Calculated properties

CaF2 [#225], Si_{F} defect by r²SCAN → shortest Si–F separation, defect charge +5 1.69 Å, off-center displacement of Si (charge state +5) 1.74 Å, shortest Si–F separation, defect charge +3 1.71 Å, off-center displacement of Si (charge state +3) 2.08 Å, shortest Si–F separation, defect charge +2 1.77 Å, off-center displacement of Si (charge state +2) 1.84 Å
rutile MgF2 [P42/mnm], interstitial Si by r²SCAN → shortest Si–F separation, defect charge +4 1.67 Å, shortest Si–F separation, defect charge +1 1.81 Å, shortest Si–F separation, defect charge 0 1.93 Å, shortest Si–F separation, defect charge -1 1.75 Å, shortest Si–F separation, defect charge -2 2.11 Å, shortest Si–Mg separation, defect charge -3 2.48 Å